First-principles data

formula; space group; case; functional; result
Sc₄AgCu; P4/mmm, No. 123; (1 1 0)-oriented surface, 9.1 Å thin film; r2SCAN+D3(BJ); surface energy 1.5 J/m²
TaSi₃C₄; Amm2, No. 38; Sc dopant on a Ta site (ScTa), substituted fraction x = 1/4; r2SCAN+SOC; density of states within about 0.4 eV of the Fermi level 0.195 states/eV per atom